## PtPdGe₂ (Pmc2₁, orthorhombic)
DFT-r2SCAN results
density of electronic states g(E) within roughly 0.2 eV on either side of the Fermi level: 0.250 states/eV per atom